## Sm3WO6(BO3) [P6_3, no. 173]
r2SCAN results
mean Bader charge (Sm): 2.27 e
mean Bader charge (W): 3.11 e
mean Bader charge (B): 2.40 e
mean Bader charge (O): -1.37 e